Simulation summary

TiSi in Cmmm, (100) surface, 7.2 Å film by r²SCAN+rVV10 → work function Φ 3.96 eV
intermetallic ZrTi2(11-20) surface in P-6m2, no. 187, 9.4 Å film by DFT (LDA) (remark: doubtful: it includes the strain energy of another functional's geometry) → E_surf 2.04 J/m^2
hexagonal Li3P, Ge on the P site, under +2% of biaxial strain in the (0001) plane, 5.56% Ge by r²SCAN+D3(BJ)-ATM (remark: doubtful) → net spin magnetisation per cell 1 μ_B
TaNbN2 in Imm2, (100) surface, 7.2 Å film by DFT (LDA) → work function Φ 4.73 eV
indium gallium aluminum nitride (In2GaAl3N6) in P31m, no. 157 by DFT (LDA) → average electron effective mass 0.20 m0
Ga3AlN2AsP in Cm, no. 8 by DFT-r2SCAN → computed energy band gap 0.00 eV
Cs2SnBrClI4 in I4mm, no. 107, neutral Cl interstitial, 36-atom cell by DFT-PBEsol (remark: doubtful: the moment doesn't fit the electron count, so bands are partly filled on this k-mesh) → net spin magnetisation per cell 0.557 μ_B, maximum site-projected spin moment 0.070 μ_B
Be5Sc in P6/mmm, neutral N interstitial, 36-atom cell, Sc-rich by DFT (LDA) → E_form -1.02 eV
intermetallic SrAl4 in I4/mmm, no. 139, Ba on the Sr site, 1 in 5 by DFT-r2SCAN → DOS within ~0.4 eV of EF 0.253 states/eV per atom
periclase (MgO), (001) face, 10.6 Å film by vdW-DF → ionization energy 5.16 eV [experiment: MgO (Fm-3m): ionisation energy 9.1 eV (UPS)]
ordered Ba0.75Sr0.25(110) surface in Fm-3m, no. 225, 13.7 Å film by rSCAN → work function Φ 2.58 eV
ordered Sn0.5Ge0.25Si0.25(110) surface in C2/m, no. 12, 6.1 Å film, hydrogen-capped by PET-OMAD-S (machine-learned potential) → surface energy γ relative to the bulk crystal and gas-phase H2 0.481 J/m^2